Calculations on the removal of one surface atom as ZrBr4(g) on restructured clean m-ZrO₂(001) after substituting 2 Br for each of 2.8 O atoms per nm² (in-plane supercell area: 1.07 nm2) with rev-vdW-DF2//r²SCAN+rVV10 (remark: not checked against measurements; a rebuilt layer, which a real surface needn't reach; an upper bound) yield a removal energy (at the easiest site found, with any ligands taken from the surface) of 3.68 eV.

With PBEsol ΔSCF on r²SCAN+rVV10 geometries, we obtain for a Cl atom (bonded to Si of the surface) of the adsorbed product of the step SiCl3* → SiCl2* + Cl* (earlier: Si2Cl6 dissociates at its bond to SiCl3; SiCl3 = trichlorosilyl) on bare Si(100) p(2×2) surface with tilted dimers (surface coverage 0.85 nm⁻²) (remark: not checked against measurements; the product may have lower forms) a core-level Cl 2p3/2 binding-energy shift (relative to Cl bonded to Si in gaseous Si2Cl6) of -2.51 eV.

Calculations on a Ga atom (bonded to 4 O; 2.75 Å from the defect) at interstitial H (charge +1; as a hydroxyl; nearest metals Zn at 2.3 Å, Zn at 2.4 Å, Zn at 2.5 Å, Ga at 2.8 Å and Zn at 2.8 Å) in amorphous In-Ga-Zn-O (In:Ga:Zn = 1:3:6) with LAK on r²SCAN geometries (remark: such values missed their lab check; a learned potential made the glass) yield a quadrupole coupling C_Q of ⁷¹Ga of 20.6 MHz.

Calculations on an adatom of W on free-standing monolayer WS2 (2H) under 4% biaxial tension with rev-vdW-DF2 (remark: the adatom has sunk in, nearly as a split interstitial; the same atoms are lower as another defect; not checked against measurements) yield a formation energy when neutral (from bcc W) of 5.12 eV, a formation energy when neutral (W-rich) of 5.12 eV and a formation energy when neutral (S-rich) of 7.47 eV.

With PBE0-D3(BJ)/SMD//B3LYP-D4, we obtain for the aqueous cleavage of the Si-O bond of Si(OH)2-O in the ring Si(OH)2O(SiH2O)4 (a cluster model of SiO2) by HF with H3PO4 (associative route in 1 M pre-associated etchant with 3 extra explicit solvent waters) (remark: this method missed its lab check) a Gibbs energy of the reactant complex relative to the separated reactants (25 °C) of 3.5 kJ/mol, a Gibbs energy of the first transition state relative to the separated reactants (Si-F forms and H transfer, 25 °C) of 46.4 kJ/mol, a Gibbs energy of the first intermediate relative to the separated reactants (adduct, 25 °C) of 27.7 kJ/mol, a Gibbs energy of the second intermediate relative to the separated reactants (adduct, 25 °C) of 31.9 kJ/mol, a Gibbs energy of the third transition state relative to the separated reactants (Si-O breaks, 25 °C) of 39.0 kJ/mol and a Gibbs energy of the product complex relative to the separated reactants (25 °C) of 5.4 kJ/mol.

Calculations on the ligand transfer F* + AlCl(CH3)2 → Cl* + AlF(CH3)2, which hands Cl to a top Sn atom (originally bonded to 6 F) on (001) facet of SnF₄ (in-plane supercell area: 1.65 nm2) with r²SCAN+rVV10 (remark: this method missed its lab check on barriers; a higher saddle may lie on the way) yield an activation barrier (from the adsorbed state) of 0.28 eV, a transition-state energy (relative to the separated reactants) of -1.22 eV, a reverse barrier (from the adsorbed products) of 0.55 eV and an overall barrier (largest rise from any state to a later one, desorption included) of 1.25 eV.

With RPBE ΔSCF on r²SCAN+rVV10 geometries, we obtain for an O atom (in C3CoNO4; bonded to C; O-C 1.17 Å) of reacted Co(CO)3(NO) (split into C2CoNO3 (on Ir) and CO (on Ir and O)) on Ir(111) surface with a 1/4 ML (2×2) oxygen overlayer in fcc hollow sites (surface coverage 0.98 nm⁻²) (remark: its lab check passed, but had no case like this; other products may be lower) a core-level O 1s binding energy (from the Fermi level, calibrated to one measured line) of 531.01 eV.

With r²SCAN with HSE06 band edges, we obtain for Pd at an interstitial site (Pdᵢ) in Zn₂SnO₄ (space group No. 91) (remark: a further charge may be stable; a lower state may be missing) a highest stable charge of 4 e and a lowest stable charge of 0.00 e.

Calculations on an O atom (neighbours Ga at 1.86 Å (which has 4 O), Ga at 1.86 Å (4 O), Ga at 1.97 Å (4 O); 2.4 Å from the defect) at an O vacancy (charge 0; the missing O was bonded to 3 Ga; nearest metals Ga at 1.4 Å, Ga at 1.6 Å, Ga at 2.0 Å, Ga at 2.8 Å and Zn at 3.1 Å) in non-crystalline Ga-Zn oxide of metal composition Ga:Zn = 5:1 with r²SCAN with a full core hole (remark: such values missed their lab check; a learned potential made the glass) yield a shift of the onset of the O K-edge absorption (relative to the same atom without the defect) of -0.20 eV and a shift of the centroid of the O K-edge absorption (relative to the same atom without the defect) of -0.10 eV.

With LAK on r²SCAN geometries, we obtain for an O atom (bonded to 3 In and 1 Zn; 3.76 Å from the defect) at interstitial H (charge -1; as H on metal; nearest metals Zn at 1.9 Å, Ga at 2.0 Å, In at 2.1 Å, In at 3.1 Å and In at 3.1 Å) in amorphous In-Ga-Zn oxide (In:Ga:Zn = 10:1:1) (remark: such values missed their lab check; a learned potential made the glass; usually not the lowest form at this charge) a quadrupole coupling C_Q of ¹⁷O of -1.70 MHz.

Calculations on the reaction Hf* + 4 F* + 4 HCl(g) → Hf vacancy + HfCl4(g) + 4 HF(g) at a top Hf atom (originally bonded to 6 F; already out on the surface, 6.3 Å from its lattice site) on fluorinated (1̄11)-oriented slab of monoclinic HfO₂ with 18.3 × 10¹⁴ fluorine atoms per cm² (with surface reconstruction, 1.31 nm² surface cell) with RPBE//r²SCAN+rVV10 (remark: r2SCAN+rVV10 missed its lab check on which materials etch; the surface has many rebuilt forms, and lower ones may exist; the surface is metastable, as it has a lower form) yield an overall reaction energy per atom removed of 1.80 eV.

Calculations on the Si–H bond-breaking reaction of the model silicon cluster SiH(SiH₃)₂-H with HF₂⁻ in water (1 additional explicit water molecule(s), etchant 1 mol/L, associative pathway) with DLPNO-CCSD(T)/CBS//B3LYP-D4 plus ωB97M-V/SMD solvation (remark: this method missed its lab check; the change with temperature is unreliable; rough, as its top isn't a saddle; with so few waters the barrier may be far off) yield a log10 of the Eyring rate per bond in s⁻¹ (80 °C, 1 mol/L of etchant) of -1.9.

With r²SCAN (VASP), we obtain for C-site Sb at the (111) ISF in C (space group No. 227) (charge state 0, with its electron or hole retained, as under heavy doping) a Bader charge of Sb (on the site nearest the fault plane) of 1.9 e, a shortest Sb-C distance (on the site nearest the fault plane) of 1.897 Å, a displacement of Sb off its site (on the site nearest the fault plane) of 0.01 Å, a Bader charge of Sb (far from the fault) of 1.9 e, a shortest Sb-C distance (far from the fault) of 1.880 Å and a displacement of Sb off its site (far from the fault) of 0.01 Å.

Calculations on a Sb substitutional on Ga (Sb_Ga) in 3C-GaP (M_tot = 0 μ_B at q = 0, M_tot = 1 μ_B at q = -1) with DD-r²SCAN (remark: from an extrapolated curve; such values missed their lab check) yield a relaxation energy (charge -1, from the geometry of charge 0) of 0.33 eV and a Huang Rhys factor (charge -1, from the geometry of charge 0) of 33.

With PW6B95-D3(BJ)//ωB97X-D3(BJ), we obtain for the gas-phase ligand-exchange reaction RhCl(CO)₂ + SiF₄ → RhF(CO)₂ + SiClF₃ (remark: not checked against measurements) a transition-state enthalpy at 298 K (relative to the separated reactants, singlet path, step 1 of 2) of -7.3 kJ/mol.

With HSE, we obtain for a defect pair of a Be vacancy and a F substitutional on O (V_Be–F_O) in α-BeO (minimum-energy configuration at every charge state) (remark: the spin is unsure; not checked against measurements) a change in formation energy at a hydrostatic volume change of -1.5% (charge +1, Fermi level at the valence band top) of 53 meV, a change in formation energy at a hydrostatic volume change of +1.5% (charge +1, Fermi level at the valence band top) of -67 meV, a change in formation energy at -2% biaxial strain in the (001) plane (charge +1, Fermi level at the valence band top) of 124 meV, a change in formation energy at +2% biaxial strain in the (001) plane (charge +1, Fermi level at the valence band top) of -88 meV, a change in formation energy at -1% strain under uniaxial stress along [100] in the most favourable orientation (charge +1, Fermi level at the valence band top) of -5 meV and a change in formation energy at +1% strain under uniaxial stress along [100] in the most favourable orientation (charge +1, Fermi level at the valence band top) of -22 meV.